r2SCAN gives V3MoP4 (space group P-6m2) a largest atomic moment of 0.84 μB, a magnetisation of 0.00 T, a size of the spin polarisation at Fermi level of 0.0 % and a lead of parallel spins over the best other order of -5 meV per magnetic atom. r2SCAN predicts that Nb2Ni3Ge (space group P63/mmc, hexagonal) has a largest atomic moment of 0.59 μB, a magnetisation of 0.45 T, a size of the spin polarisation at Fermi level of 9 % and a lead of parallel spins over the best other order of 32 meV per magnetic atom. r2SCAN predicts that ThMn2Al20 (space group Fd-3m) (remark: the magnetic order is undecided) has a largest atomic moment of 2.57 μB, a magnetisation of 0.15 T and a size of the spin polarisation at Fermi level of 22 %. r2SCAN+U gives elpasolite-type K2LiFeF6 (space group Fm-3m, cubic) a largest atomic moment of 4.08 μB, a magnetisation of 0.00 T and a lead of parallel spins over the best other order of -1 meV per magnetic atom. r2SCAN predicts that Sm3ZnC (space group Pm-3m, cubic) (remark: 4f moments left out) has a largest atomic moment of 0.13 μB, a magnetisation of 0.05 T, a size of the spin polarisation at Fermi level of 24 % and a lead of parallel spins over the best other order of 5 meV per magnetic atom. r2SCAN+rVV10 predicts that Ba2RhH4 (space group I4/mmm, tetragonal) (remark: the magnetic order is undecided) has a largest atomic moment of 0.02 μB, a magnetisation of 0.03 T and a size of the spin polarisation at Fermi level of 39 %. r2SCAN+U predicts that KNiO2 (space group I-42d, tetragonal) has a largest atomic moment of 1.81 μB, a magnetisation of 0.00 T and a lead of parallel spins over the best other order of -175 meV per magnetic atom. r2SCAN+U predicts that Li3FeMoO5 (space group P-1, triclinic) has a largest atomic moment of 3.94 μB, a magnetisation of 0.00 T and a lead of parallel spins over the best other order of -21 meV per magnetic atom.